Computed values

When the transition structure for RhH(GeH₃)Cl₃ formation from RhCl₃ and GeH₄ by gas-phase oxidative addition (singlet path) is calculated with ωB97X-D3(BJ), the imag. freq. (abs. value) is 115 cm-1 and the Σq_Hirshfeld (atoms of reactant 1) is -0.15 e.
We ran r²SCAN+rVV10 on rev-vdW-DF2 geometries on an ordered monolayer of the phosphonic acid C18H39O3P (R-PO(OH)2 → RPO3H* + ½ H2, R = octadecyl) on clean Pt(111) (5 molecules per nm², 1 per cell) (remark: not checked against measurements; includes a rearrangement of the surface) and found that its per-molecule reaction energy ΔE_r (from the uncoated surface and gaseous reactant, ΔE_r < 0 favorable) is -2.48 eV.
We ran G0W0@ωB97X-D3(BJ)//ωB97X-D3(BJ) on gaseous SiEt2Cl (name: chlorodiethylsilicon) (remark: not checked against measurements) and found that its BE of occupied level 7 (levels counted from the highest, degeneracies grouped) is 13.1 eV, its BE of occupied level 8 (levels counted from the highest, degeneracies grouped) is 13.3 eV, its BE of occupied level 9 (levels counted from the highest, degeneracies grouped) is 14.3 eV, its BE of occupied level 10 (levels counted from the highest, degeneracies grouped) is 15.1 eV, its BE of occupied level 11 (levels counted from the highest, degeneracies grouped) is 15.6 eV and its BE of occupied level 12 (levels counted from the highest, degeneracies grouped) is 16.2 eV.
We ran DFT-r2SCAN on La on Zr's site next to Si on Zr's site in monoclinic ZrO2 [P21/c] (charge -1, C1 symmetry, atom: the defect's Si, with 4 O as neighbours) and found that its Einstein wavenumber ν̃_E in the stiffest direction with the remaining atoms held fixed is 639 cm-1, its single-atom vibrational frequency along the axis of intermediate stiffness with all other atoms frozen is 626 cm-1 and its lowest principal Einstein frequency of the atom with the rest of the lattice held fixed is 559 cm-1.
When wurtzite-structure GaN containing 12.5 at.% magnesium and 4.17 at.% tungsten relative to total cations (stress-free, one quasi-random Ga40Mg6W2N48 cell, uniform polarization reversal through the layered hexagonal structure) is calculated with r²SCAN+rVV10, the mean anion displacement relative to the cations is 1.254 Å and the mean effective charge of an anion over its switching displacement is -3.00 e.
We ran DLPNO-CCSD(T)/CBS//B3LYP-D4 plus ωB97M-V/SMD solvation with no outer waters on the reaction [Ag(C₂H₂N₃)(H₂O)] + C₂H₂N₃⁻ ⇌ [Ag(C₂H₂N₃)₂]⁻ + H₂O in aqueous solution (ligand, in any protonation state: 1,2,4-triazole) (remark: the same calculation in ωB97M-V/SMD missed its lab check; the method's mean absolute error on like measurements is 9.5 log units) and found that its log₁₀ K_bind (25 °C) is 10.3.
We ran DFT-PBEsol on the band of the antisymmetric C-H stretch of CH3 bonded to N (the higher in wavenumber of 2 such; 2 modes per cell) at the reacting site before the step O-H* + O-SiMe2(NMe2)* → (O)2SiMe2* + HNMe2 (earlier: SiMe2(NMe2)2 binds at O-H and loses NMe2 as HNMe2) on amorphous InGaZnO₄ slab bearing 6.9 OH per square nanometer of surface (1.2 nm² cell) (remark: not checked against measurements; one small patch, and a learned potential made the glass; rough, from few k-points) and found that its in-plane IR intensity per cell (x + y) is 15 km/mol.
We ran DFT-r2SCAN on a threefold-coordinated Si atom with one dangling bond and three O neighbours, near the interface between SiO₂ and Si(001) (3.1 Å into the amorphous SiO2 from interface 1, total charge 0, reaction: Si-Cl + H2O → Si-OH + HCl) (remark: one path at one site in one model; the top is that of the reactants' approach, before the bond breaks; the reactants have a lower arrangement; not checked against measurements) and found that its ΔE‡ (forward) is 0.31 eV.
We ran r²SCAN+rVV10//rev-vdW-DF2 on Rh(Me-amd)(CO)2 adsorbed on Rh(111) precovered with 15.9 Zn per nm² (1.57 nm² cell, Me-amd: N,N'-dimethylacetamidinate) (remark: the same calculation in rev-vdW-DF2 missed its lab check on clean surfaces; the slab's lower magnetic state isn't used) and found that its adsorption energy E_ads (negative = bound) is -1.73 eV.
We ran DFT-r2SCAN on Si at the coincidence interface of Cu(111) with Al-terminated wurtzite AlN(0001) (substituting on the most compressed Cu site, one solute atom per 0.72 nm², matched at 13:9 surface cells, rotated by 13.9°, AlN strained by -2.2% and -2.2%) (remark: not checked against measurements; an idealized interface, with no sites tried inside the AlN) and found that its E_seg relative to a substitutional site in bulk Cu (negative if bound) is 0.05 eV.
We ran RPBE on a 2-atom Sb cluster on bare CoSi2(111), ending in a Si-Co-Si trilayer (lowest form found, unreacted with the surface) (remark: the same calculation in r2SCAN+rVV10 missed its lab check) and found that its binding energy per atom relative to isolated adatoms (positive = bound) is -0.28 eV, its detachment energy of one atom to an isolated adatom is -0.56 eV and its mean adsorption energy per atom relative to free atoms (positive = exothermic) is 3.00 eV.
We ran BEEF-vdW on rescaled rev-vdW-DF2 geometries on H-doped Ru(101̄1) (one substitutional dopant, site 2.3 Å below the surface) (H sits at the side of the vacancy, whose formation is included) (remark: the same calculation in rev-vdW-DF2 missed its lab check on pure metals) and found that its substitution energy of H for Ru, H from gaseous ½ H₂, Ru returned to solid Ru is 2.69 eV and its energy of the impurity at this site relative to the same kind of site 4.4 Å deep (negative means more stable here) is 0.02 eV.
We ran DFT-r2SCAN on an O vacancy with added H near the interface of amorphous HfO2 on amorphous Al2O3 (1.9 Å into the amorphous Al2O3 from interface 1) (remark: one site in one model; a lower structure may be missing; the passivant doesn't stay bonded at the defect; not checked against measurements) and found that its E_b (positive if bound) vs. interstitial H 4.6 Å into amorphous Al₂O₃, E_F at the valence band maximum of amorphous HfO₂ is 0.39 eV.
When an H atom (of a hydroxyl; nearest O at 0.978 and 2.08 Å; its O has In at 2.15 Å (which has 5 O), In at 2.34 Å (6 O), In at 2.52 Å (5 O)) at interstitial H (charge +1; as a hydroxyl; nearest metals In at 2.6 Å, In at 2.7 Å, In at 2.8 Å, In at 2.9 Å and Ga at 3.1 Å) in amorphous phase of In-Ga-Zn-O with 4:2:3 cation stoichiometry is calculated with DFT-r2SCAN (remark: such values missed their lab check, which had only other elements; a learned potential made the glass), the nuclear quadrupole coupling constant C_Q of ²H is 0.260 MHz and the EFG asymmetry parameter η is 0.06.
When a Hf-for-Al substitution paired with a Hf-for-Al substitution (Hf_Al–Hf_Al) in theta-Al₂O₃ (charge +1, spin 1/2, on the Al site with 6 O at a mean 1.93 Å and the Al site with 6 O at a mean 1.93 Å, about Cs symmetry) is calculated with PBEsol on HSE06 geometries, the integrated spin density summed over all Al sites is 0.03 electrons, the integrated spin density summed over all Hf sites is 0.67 electrons and the integrated spin density summed over all O sites is 0.30 electrons.
We ran optB88-vdW//rev-vdW-DF2 on the dissociation of adsorbed N₂O into adsorbed N₂ and O on O-precovered Ir(111) (9.7 O atoms per nm²) (1.03 nm² cell) (remark: the same calculation in rev-vdW-DF2 missed its lab check on clean surfaces' barriers; the layer rearranges into a higher form than its reference, and a lower one may exist; the search may have missed a lower arrangement of the layer) and found that its activation energy from the adsorbed reactant is 0.81 eV, its E_a,rev (from separately adsorbed products) is 1.85 eV and its saddle-point energy with respect to the gaseous reactant is 0.51 eV.
We ran r²SCAN+rVV10 on the reaction Nb-O + NH3 → Nb-NH2 + H-O of one molecule with one Nb-O bond in amorphous Nb2O5 (at one 2.05 Å bond picked as typical, with the attacked Nb bonded to 7 O, and the leaving O to 2 Nb at an angle of 110° to the bond, with the molecule beside it, before it reacts) (remark: a learned potential made the glass; other bonds change too) and found that its Bader charge on Nb at the site of attack is 2.85 e, its Bader charge on the leaving O atom is -1.05 e, its q_Bader(N of the molecule) is -1.24 e and its Bader charge q(H) of the transferred atom is 0.46 e.
When the reaction HCHO* → CH2* + O* on Mo(110) precovered with 2.3 (Cp) per nm² (1.75 nm² cell) is calculated with harmonic transition-state theory on rev-vdW-DF2 (remark: this method missed its lab check on clean surfaces' barriers; any barrier to entering the layer is left out), the log10 γ (reaction probability per gas-phase collision with the surface, no blocking by the layer, 300 °C) is 0.0.
We ran HSE06//r²SCAN+rVV10 on HCl/hydroxylated m-HfO₂(001), θ(HCl) = 0.9 nm⁻², bridging OH before adsorption 7.6 nm⁻² (1.05 nm² cell) and found that its E_HOMO of the slab's top half (vs. vacuum level) is -7.56 eV and its conduction band minimum of the slab's upper half relative to vacuum is -1.87 eV.
We ran DFT-HSE06 on V_O with 2 added F near the m-HfO₂(001)/a-SiO₂ interface (0.6 Å into the amorphous SiO2 from interface 1) (remark: one site in one model; not checked against measurements) and found that its passivation reaction energy (negative if exothermic) exchanging atoms with F2 molecules (Fermi level at mid-gap of monoclinic HfO2) is -6.76 eV and its passivation reaction energy (negative if exothermic) from 2 HF, releasing H2 (Fermi level at mid-gap of monoclinic HfO2) is -0.95 eV.
When a surface Zn atom (bonded to 3 O, and to C of the adsorbate; 1.0 Å below the adsorbate-free surface's top heavy atom) beside reacted AlEt3 (split into C4H10Al (on O) and C2H5 (on Zn)) on hydroxylated wurtzite ZnO(0001) surface with 5.6 OH per nm² in bridge sites (coverage 0.92 per nm²) is calculated with r²SCAN+rVV10 (remark: the slab has an unscreened polarization field; other products may be lower), the shortest Zn-O bond distance is 2.03 Å, the d_max(Zn–O) is 2.04 Å and the zinc–carbon bond distance to the adsorbate is 2.00 Å.
We ran r²SCAN ΔSCF on HSE06 geometries on an N atom (bonded to 3 Si at 1.68 to 1.86 Å; 2.9 Å from the defect's centre; 6.3 Å into the amorphous Si3N4 from the other interface) at an N vacancy (charge -3; 6.2 Å into the amorphous Si3N4 from the interface) in a stack of SiO2 on Si3N4 (remark: atoms' shifts narrowly missed their lab check; one small model of the interface; not converged with the cell's size) and found that its XPS binding-energy shift of N 1s from the same atom's defect-free value is -2.54 eV.
When the gas-phase ligand exchange Rh(C2H4)2(acac) + GeH4 → RhH(C2H4)2 + GeH3OC(CH3)(CHC(CH3)(O)) (acac: acetylacetonate) is calculated with PBE0-D3(BJ)//ωB97X-D3(BJ) (remark: not checked against measurements; a far lower saddle may exist), the singlet TS enthalpy at 298 K with respect to the isolated reactants (step 1 of 2) is 30.8 kJ mol⁻¹.
When anatase TiO2 with 1 In for Ti and 1 interstitial H in 16 formula units (lowest arrangement found, stress-free, space group Pm) is calculated with DFT-PBEsol (remark: not checked against measurements), the lowest optical phonon frequency ω(Γ) for the 49-atom cell with no LO-TO correction is 52 cm-1 and the maximum zone-center optical frequency ω_max for the 49-atom cell excluding LO-TO splitting is 3397 cm-1.